product complex of the gas-phase Cl/acac exchange between Ni(acac)2 and SiCl<sub>4</sub>, giving Ni(acac)Cl + SiCl<sub>3</sub>OC(CH<sub>3</sub>)(CHC(CH<sub>3</sub>)(O)), triplet; acac: acetylacetonate
functional: PBE0-D3(BJ)//ωB97X-D3(BJ)
remark: not checked against measurements; a ground state's spin is unsure
ΔH(298 K) relative to separated reactants: -32.5 kJ mol⁻¹

diffusion of the pair of substitutional Cl and a vacancy on Si sites along the (211) twin boundary in C11b WSi2
functional: r²SCAN
remark: not checked against measurements
point-defect segregation energy from bulk WSi<sub>2</sub> (negative if exothermic): -1.85 eV

OH/NH-terminated β-Si<sub>3</sub>N<sub>4</sub>(0001) (6.0 and 6.0 nm⁻², respectively), one impact of a neutral 25 eV Ar atom, incident normal to the surface, aimed at a point 0.1 Å from the highest Si atom, on a line 0.96 Å from O 1.2 Å above the top and 1.84 Å from H 1.1 Å above the top, slab at 0 K, depths below the host's highest atom, with negative values above it
functional: r²SCAN molecular dynamics
remark: the total energy wasn't well conserved; one trajectory, not a mean
potential energy change at 38.8 fs: 14.74 eV
potential energy change at 61.3 fs: 15.45 eV
potential energy change at 79.3 fs: 11.93 eV
potential energy change at 94.2 fs: 10.66 eV
potential energy change at 107.4 fs: 8.21 eV
potential energy change at 120.9 fs: 8.59 eV

Sb_n cluster (n = 4) adsorbed on a 1T-phase PtSe<sub>2</sub> monolayer, most stable structure located, not reacted with the substrate
functional: r²SCAN+rVV10 in VASP
remark: this method missed its lab check
mean adsorption energy per atom relative to free atoms (positive = exothermic): 2.40 eV

Ga–As bond oxidation in Ga(OH)<sub>2</sub>(H<sub>2</sub>O)-AsH<sub>2</sub> (GaAs model cluster) by aqueous HO<sub>2</sub>⁻, 3 additional explicit water molecules, 1 M etchant, stepwise oxidation
functional: ωB97M-V/SMD//B3LYP-D4
remark: this method missed its lab check; includes the metal's uptake of water; the metal may hold too few waters
ΔG<sub>TS4</sub> relative to infinitely separated reactants (Ga-As broken, 2 H transferred), 25 °C: -257.3 kJ mol⁻¹

bare Cu(100) slab, Ti atom (in C6H18N3Ti; bonded to 3 N, and to 3 Cu of the surface) of the adsorbed product of the step Ti(NMe2)4 → Ti(NMe2)3* + NMe2*, at a coverage of 0.99/nm²
functional: PBEsol ΔSCF on r²SCAN+rVV10 geometries
remark: not checked against measurements; the product may have lower forms; less sure for a transition metal in a compound
core-level Ti 2p3/2 binding-energy shift (relative to Ti bonded to 4 N in gaseous Ti(NMe2)4, after adding the adsorbate-free surface's work function): -0.62 eV

supported Rh_6 cluster on bare IrO<sub>2</sub>(110), no chemical reaction with the support
functional: GGA-PBEsol
remark: the same calculation in r2SCAN+rVV10 missed its lab check; the thin slab distorts
flat-lying to heaped or upright conversion energy: -0.25 eV

gaseous Hf(OMe)3(OSiMe3), name: trimethoxo(trimethylsiloxo)hafnium
functional: ωB97X-D3(BJ)
net Hirshfeld charge on the Hf atom: 0.90 e
net charge of each methoxo ligand from Hirshfeld analysis: -0.21 e
Hirshfeld charge of the trimethylsilanolate ligand: -0.25 e

O abstraction from HCOOH* forming CHOH* and O* on Rh(211) functionalized with 1.7 acac per nm², 1.78 nm² cell, acac: acetylacetonate
functional: rev-vdW-DF2
remark: this method missed its lab check on clean surfaces' barriers; the clean surface's cell may differ in width
change in apparent activation energy relative to the clean surface, both measured from the gas phase: 0.09 eV

bare ruthenium (0001) substrate, band of the in-plane vibration of H bonded to three Ru (mixed with the up-and-down vibration of H bonded to three Ru; the higher in wavenumber of 2 such; one mode per cell) at the reacting site after the step C5H5* → C5H4* + H* (earlier: Cp is adsorbed alone), in-plane cell area of 1.0 nm²
functional: r²SCAN+rVV10
remark: not checked against measurements; the product may have lower forms
IR intensity per cell with the field normal to the surface: 0.6 km/mol

polar orthorhombic HfO<sub>2</sub> (Pca2<sub>1</sub>), Y<sub>Hf</sub>, charge +1, spin 1, about C1 symmetry, nucleus: Hf with 7 O at 2.05 to 2.21 Å, 4.2 Å from the atom with the most spin
functional: r²SCAN on HSE06 geometries
remark: a lower, rearranged state exists; the defect's images may have set the spin's place; the electron may be partly the host's own
integrated spin magnetization in the atom's Voronoi volume: -0.017 electrons

amorphous In-Zn oxide (In:Zn = 1:5), O atom (bonded to 2 In and 2 Zn; 3.25 Å from the defect) at interstitial H (charge -1; as H on metal; nearest metals Zn at 1.7 Å, In at 1.9 Å, Zn at 2.7 Å, Zn at 2.8 Å and Zn at 3.0 Å)
functional: r²SCAN
remark: not checked against measurements; a learned potential made the glass; usually not the lowest form at this charge; includes a lasting rearrangement of the glass; without the cell's charged background, about 0.2 eV higher per unit of positive charge; with the core hole its sign may differ
initial-state O 1s binding energy relative to the average for oxygen in the defect-free film: 0.19 eV
initial-state ΔBE(O 1s) vs. the same atom without the defect: 0.03 eV

SiH<sub>3</sub>(NiPr<sub>2</sub>) adsorbate on a substrate-free WS<sub>2</sub> monolayer, molecular adsorbate, areal density 0.72 nm⁻²
functional: rev-vdW-DF2//r²SCAN+rVV10
remark: not checked against measurements
adsorption energy E<sub>ads</sub> (negative = exothermic): -0.51 eV

the reaction BH2* → BH* + H* on Pt(111)
functional: harmonic transition-state theory on optB88-vdW//rev-vdW-DF2
remark: the same calculation in rev-vdW-DF2 missed its lab check on barriers; no saddle was found on the path
log₁₀ of the forward rate constant k<sub>f</sub> (s⁻¹) at 200 °C: 13.0
log₁₀ of the forward rate constant k<sub>f</sub> (s⁻¹) at 300 °C: 13.1
log₁₀ of the forward rate constant k<sub>f</sub> (s⁻¹) at 400 °C: 13.1
lg(k<sub>rev</sub>/s⁻¹) at 300 °C, site-normalised, unit coverages: 6.0

NiFe (P4/mmm), cleavage along the (001) plane, L10, fracture between atomic planes spaced 1.77 Å apart, exposing Ni on one face and Fe on the other
functional: r²SCAN on rescaled PBEsol geometries
remark: not checked against measurements
relaxed cleavage energy (sum over both faces, 1×1 cell): 5.30 J m⁻²
sum of the unrelaxed surface energies of the two cleavage faces (γ<sub>1</sub> + γ<sub>2</sub>): 5.35 J m⁻²
σ<sub>max</sub> of the rigid traction–separation curve (estimated at the PBEsol peak position): 35.6 GPa

O_i near the m-HfO<sub>2</sub>(001)/a-SiO<sub>2</sub> interface, on the amorphous SiO<sub>2</sub> side of interface 2 at 5.2 Å, 1 O + 2 Si neighbours in the +1 state and 2 Si in the -2 state
functional: TASK
remark: one site in one model; the same calculation in HSE06 missed its lab check
effective correlation energy U (negative for negative-U behavior), charge state 0: 2.70 eV

OH-terminated SiO<sub>2</sub>(101) (α-cristobalite, single silanols, 4.9 OH nm⁻²), etch step (*CH2)Si(CH3)3 + HCl(g) → *CH3 + SiCl(CH3)3(g) (HCl breaking the last Si-C back bond), simulation cell of 1.63 nm²
functional: RPBE//r²SCAN+rVV10
remark: r2SCAN+rVV10 missed its lab check on barriers
E<sub>a</sub> (from the adsorbed state): 1.15 eV
energy of the transition state with respect to the infinitely separated reactants: 1.14 eV
backward barrier from the surface-bound products: 2.34 eV
overall activation energy (maximum energy rise from any state to any later state, desorption included): 1.15 eV

α-MoO3 (Pnma), interstitial Cu
functional: HSE
remark: a lower state may be missing; a further charge may be stable; this method missed its lab check
q<sub>min</sub> (lowest stable charge state): 0.00 e

diamond cubic Si, Fe<sub>i</sub>-C<sub>Si</sub>, spin state with total moment 3 μB for defect charge +1 and 2 μB for defect charge 0, metastable form of the defect at charge +1
functional: DD-r²SCAN
remark: the pair isn't bound at some charges; such values missed their lab check
vertical emission energy for radiative electron capture at charge state +1: 0.53 eV
E<sub>abs</sub> for electron photoemission to the conduction band from q = 0 (vertical): 0.74 eV
vertical photoluminescence energy for hole capture at charge 0: 0.41 eV
vertical absorption energy for exciting a valence band electron to the defect at charge +1: 0.62 eV

added hydrogen atom in amorphous W<sub>4</sub>N, highest transition state along the easiest infinite diffusion path in a single cell, W neighbor distances 1.70/1.77/1.80 Å, no ZPVE
functional: PBEsol on rescaled r²SCAN geometries
remark: not checked against measurements; for H in metallic glasses such barriers are mostly above the measured ones; a learned potential made the glass
activation energy for permeation per atom relative to H<sub>2</sub> gas: 0.60 eV
activation energy of the diffusion coefficient: 0.92 eV

2H-WSe<sub>2</sub> (P63/mmc) with a substitutional Si_Se density of 6.7×10²⁰ cm⁻³ (2.08% of the Se sublattice), ordered uncharged dopants in a bulk layered crystal, r2SCAN+rVV10-optimized lattice of the undoped material, spin-orbit effects ignored
functional: HSE06 on r²SCAN+rVV10 geometries
remark: not checked against measurements
dopant-induced shift of the lowest CBM sublevel: -0.062 eV
spectral weight of the lowest level of the split conduction band edge: 32 %
dopant-induced shift of the second-lowest CBM sublevel: 0.036 eV
spectral weight (split conduction band edge, 2nd-lowest level): 55 %

amorphous In-Ga-Zn oxide (In:Ga:Zn = 10:1:1), In atom (bonded to 5 O; 3.22 Å from the defect) at an O vacancy (charge 0; the missing O was bonded to 2 In and 1 Ga; nearest metals Ga at 1.5 Å, In at 1.6 Å, In at 2.3 Å, In at 3.2 Å and In at 3.5 Å)
functional: LAK on r²SCAN geometries
remark: such values missed their lab check, which had only other elements; a learned potential made the glass
¹¹⁵In C_Q: -280 MHz

aqueous conversion of [Pd(C2H6NO)(H2O)2]⁺ (square planar, singlet, ligand bound by 1 alcohol O and 1 amine N) to [Pd(C2H7NO)(OH)(H2O)]⁺ (square planar, singlet, ligand bound by 1 alcohol OH and 1 amine N, protonated at coordinated alcohol O), balanced by liquid water; ligand, in any protonation state: ethanolamine
functional: LC-ωPBE-D3(BJ)/SMD//B3LYP-D4 with no outer waters
remark: not checked against measurements
standard free energy change ΔG° at 25 °C: 4.8 kJ mol⁻¹

alpha-Al2O3 (R-3c), Tc on Al's site, charge +1, spin 3/2, about C3 symmetry, nucleus: Al with 6 O at 1.82 to 2.05 Å, 2.72 Å from the atom with the most spin
functional: r²SCAN on HSE06 geometries
²⁷Al quadrupolar coupling constant: 5.88 MHz
integrated spin magnetization in the atom's Voronoi volume: 0.002 electrons

W (Im-3m), V<sub>W</sub>-Pt<sub>W</sub>, most stable configuration on the diffusion path
functional: GGA-PBEsol
remark: this method missed its lab check
relaxation volume: -6.7 Å3

AlCo (Pm-3m), randomly located oxygen interstitial defects (O_i), 2.8 defects per 100 lattice sites, initialized ferromagnetically, no phonons, orientationally averaged
functional: PBEsol + Kubo-Greenwood
remark: not checked against measurements; the interstitials may not be on their most stable site; another site could change it twofold or more
spin-up residual resistivity (spin parallel to the initial moments): 200 μΩ·cm
spin-resolved residual resistivity for spin opposite to the starting magnetization: 200 μΩ·cm

the gas-phase dissociative ionization e⁻ + Sb(NMe2)3 → Sb(NMe2)2⁺ + NMe2 + 2 e⁻
functional: CCSD(T)//ωB97X-D3(BJ)
remark: not checked against measurements
thermodynamic threshold energy at 0 K: 8.37 eV

a shorted capacitor of wurtzite Al0.67Sc0.33N (0001) between Ti-ended TiN(111) electrodes, 8 cation planes thick, ordered alloy with zigzag chains of the rarer cation, rock-salt TiN strained to fit the film, abrupt single-domain model, with 1/3 H added for each outermost cation at its top interface
functional: LDA on r²SCAN+rVV10 geometries
remark: not checked against measurements; the electrode is strained by up to 5.6%; such voltages were far off in lab checks, mostly with the wrong sign
built-in voltage V<sub>bi</sub> (top minus bottom electron barrier, D = 0): -0.10 V

first transition state for breaking the Si-N bond of the cluster Si(NHSiH<sub>3</sub>)<sub>2</sub>(NH<sub>2</sub>)-NH<sub>2</sub> (modelling silicon nitride) with OH⁻ and N(CH<sub>3</sub>)<sub>4</sub>⁺ in water, 3 further explicit waters, etchant at 1 mol/L, its parts already together, associative path; at this point: Si-O forms
functional: B3LYP-D4/C-PCM
interatomic distance r(Si-N) for the bond to the departing group: 1.755 Å
imaginary frequency (absolute value): 136 cm-1
internuclear distance of the nascent Si–O bond: 2.522 Å
angle θ between the incipient bond and the bond to the leaving group (LG): 80 deg

Ir (Fm-3m), Y migration by the vacancy mechanism, on Ir's site, paired with a vacancy of Ir
functional: PBEsol on r²SCAN geometries
remark: the same calculation in r2SCAN missed its lab check on differences between solutes
intrinsic diffusion activation energy (equilibrium vacancies): 4.08 eV
diffusion activation energy at constant vacancy concentration: 2.24 eV

(100)-oriented t-HfO<sub>2</sub> (P42/nmc) between two platinum (110) electrodes shorted together, 8 cation planes thick, clamped to the polar phase's lattice, pseudocubic indices, fourfold axis in the plane along the polar phase's long axis, fcc Pt strained to fit the film, abrupt single-domain model, at the wider of its two interfaces
functional: r²SCAN+rVV10
remark: not checked against measurements; the electrode is strained by up to 6.2%; the film didn't stay uniform, so its phase and any polarization are only the starting ones; an electrode reconstructed; the film reconstructed here
areal density of O(film)–Pt(electrode) contacts: 7.6 per nm²
shortest distance from a film oxygen atom to an electrode platinum atom: 2.03 Å
average length of interfacial contacts between O atoms of the film and Pt atoms of the electrode: 2.07 Å
areal density of Hf(film)–Pt(electrode) contacts: 15.3 per nm²
shortest distance from a film hafnium atom to an electrode platinum atom: 2.74 Å
average length of interfacial contacts between Hf atoms of the film and Pt atoms of the electrode: 3.13 Å

adsorbate-free Al(111) surface, ordered monolayer of the phosphonic acid C10H6F17O3P (R-PO(OH)2 → RPO3H* + ½ H2, R = 1H,1H,2H,2H-perfluorodecyl), grafting density 2.42 molecules/nm², 1 per simulation cell
functional: optB88-vdW on rev-vdW-DF2 geometries
remark: not checked against measurements; a thicker slab binds a little more weakly
energy of reaction per attached molecule starting from the unfunctionalised substrate and the gas (negative if downhill): -3.73 eV